YOBr (Pmmn) | r2SCAN | magnetic moment: 0.0 μB per atom
Ba3SnS5 (Pnma) | r2SCAN | shear modulus: 14 GPa | Young's modulus: 38 GPa
Ba10As6O26 (P-3, trigonal) | r2SCAN | hole self-trapping energy: 1.37 eV | depth of the self-trapped hole's level: 2.66 eV | depth of the level of a hole self-trapped on O: 2.66 eV
Cd2SiO4 (Fd-3m, cubic) | r2SCAN+rVV10 | volume: 12 Å³ per atom
CrCoO4 (P622, hexagonal) | r2SCAN+U+rVV10 | exfoliation energy: 10.2 meV/Å²
Mo7VK2S16 (P1, triclinic) | r2SCAN | volume: 23 Å³ per atom
PaS2 (P-3m1, trigonal), (0001)-oriented surface | r2SCAN+rVV10 | ionization energy: 4.8 eV
AlBeMgCuS4 (I-4, tetragonal) | r2SCAN | volume: 18 Å³ per atom
MoTaB2 (Amm2, orthorhombic) | r2SCAN | density: 11.53 g/cm³ | energy above competing phases: -5 meV/atom | cohesive energy: 7.20 eV/atom | states at Fermi level: 0.37 per eV per atom
GaZn3NaSe5 (P2_12_12_1, orthorhombic) | r2SCAN+rVV10 | volume: 23 Å³ per atom
LiCu3Si (Cmcm) | r2SCAN | density: 6.50 g/cm³ | energy above competing phases: 32 meV/atom | cohesive energy: 3.74 eV/atom | states at Fermi level: 0.23 per eV per atom
BaMn4FeGaAs2 (P4/mmm) | r2SCAN | formation energy: -0.5 eV per atom
SnGa7Mg15CuAg8S32 (P1, triclinic) | HSEsol | theoretical band gap with spin-orbit coupling: 2.12 eV | density: 3.50 g/cm³ | energy above competing phases: 32 meV/atom
V3Si2O8 (P2_1/c, monoclinic) | HSE06 | theoretical band gap: 1.7 eV
Gd8AgGa7O24 (P1) | r2SCAN | volume: 11 Å³ per atom
perovskite SnSrO3 (Pnma, orthorhombic) | r2SCAN | formation energy: -2.5 eV per atom
Sr3BO3As (P6_3/mmc, hexagonal) | r2SCAN | bulk modulus: 60 GPa
Ag2MnTeO6 (P-31c) | r2SCAN+U | density: 6.45 g/cm³ | energy above competing phases: -37 meV/atom
Cu4Y3Si4 (Pmmn, orthorhombic) | r2SCAN | magnetic moment: 0.0 μB per atom
V2NiO6 (Pbcn, orthorhombic) | HSEsol (remark: the magnetic order is undecided) | magnetic moment: 0.2 μB per atom
Cu2SrGeSe4 (Ama2, orthorhombic) | r2SCAN, without spin-orbit coupling, over all directions | electron effective mass: 0.59 electron masses
Sc5O4N2 (Cmcm, orthorhombic), (130)-oriented surface | r2SCAN | work function: 1.8 eV
TiAl23GdGe5O48 (P1, triclinic) | r2SCAN | density: 4.16 g/cm³ | energy above competing phases: 40 meV/atom | cohesive energy: 6.18 eV/atom
ZrSr2SiO6 (Fm-3m, cubic), As_Si defect | the study of a defect in HSE06 (with r2SCAN's lattice and size correction) | As's donor level below the conduction-band bottom, by HSE06: 1.26 eV | defect's acceptor level by HSE06, above the valence-band top: 4.21 eV | defect's deepest level by HSE06, from the nearer band edge: 1.26 eV
NiSnP2S6 (R3), (02-21) surface | r2SCAN+rVV10 | surface energy: 0.2 J/m²
YZnF5 (C2/c) | PBE0 | formation energy: -3.5 eV per atom
ScYS3 (Fddd, orthorhombic), (100)-oriented surface | r2SCAN | ionization energy: 5.5 eV
Sc3RbO5 (Cmcm, orthorhombic) | r2SCAN | shear modulus: 32.9 GPa | Young's modulus: 87.9 GPa
InY3SbAsTe2 (R3m, rhombohedral) | r2SCAN | shear modulus: 33 GPa | Young's modulus: 78 GPa
Ru2YSi2 (I4/mmm, tetragonal), elements: metals | r2SCAN | energy of the cheapest swap of two unlike atoms: 3.66 eV
Bi2O3 (I-43d) | r2SCAN | density: 7.06 g/cm³ | energy above competing phases: 161 meV/atom | cohesive energy: 3.74 eV/atom; vs observed: Bi2O3 (P21/c): cohesive energy 3.61 eV per atom (heats of formation); Bi2O3 (bismite, P21/c): density 9200 kg/m³ (298 K)
Sc7ZrV7O32C (Cm, monoclinic) | HSE06 | theoretical band gap: 4.2 eV